Computed values

Calculations on MnP2O6 (C2) with DFT (PBE) yield a computed band-gap energy of 2.91 eV.

Calculations on Li3LuF6 (Cmc21) with HSE06 hybrid DFT yield a computed band-gap energy of 8.79 eV.